Computed values

* monoclinic Mg₃O₄V (space group P2/c, no. 13), -3.6% biaxial strain in the (100) plane: HSE06 (remark: doubtful: two programs disagree under PBEsol) energy relative to the unstrained cell 31.02 meV/atom
* orthorhombic BaCaCu₄In₂ (space group Pmm2, no. 25): LDA (remark: doubtful: it includes the strain energy of another functional's geometry) energy of formation -0.16 eV per atom
* tetragonal CdSSe₄Zn₄ (space group I4̄m2, no. 119): GGA-PBEsol (remark: doubtful) static permittivity 10.4
* AlBP2 (space group R3m), at 4 GPa: GGA-PBEsol (remark: without LO-TO splitting) top optical phonon 725 cm⁻¹